Computed values

- fluorite calcium fluoride, tantalum interstitial migration, path: the lowest for long-range travel, charge +2: r2SCAN (remark: the supercell may bias an open shell's anisotropy; a doubtful electronic state; it may have changed its form; not checked against measurements) lowest migration barrier over all orientations under +2% biaxial strain in the (001) plane 2.695 eV